First-principles data

According to r2SCAN, LuFe2O4 (#166) (FM state) has a mean density of states in a window of roughly ±0.2 eV centred on E_F of 0.383 states/eV per atom, a spin polarisation near the Fermi level of -100 % and a largest atomic spin magnetic moment of 3.624 Bohr magnetons.
According to r2SCAN+SOC, TaW (P2/m) (+1% uniaxial strain along [100]) has a mean density of states in a window of roughly ±0.2 eV centred on E_F of 0.753 states/eV per atom.
According to r2SCAN, Zr2Ga3Al3 (#119) has a mean density of states in a window of roughly ±0.2 eV centred on E_F of 0.238 states/eV per atom.
At the PBE level, Li2TlAl (#225) shows a mean density of states in a window of roughly ±0.2 eV centred on E_F of 0.310 states/eV per atom, a shear modulus (VRH average) of 17.51 GPa, a Young's modulus (Voigt–Reuss–Hill average) of 44.82 GPa, a C11 of 39.90 GPa, a C12 of 31.01 GPa and a C44 of 39.55 GPa.